Q: What does DFT (PBE) give for A15 Mo3Al [Pm-3n]?
A: The formation enthalpy is -0.23 eV atom⁻¹.

Q: What does r2SCAN+rVV10 give for Li2PbF6 (lithium hexafluoroplumbate) [P42/mnm, #136]?
A: The formation enthalpy is -2.65 eV atom⁻¹.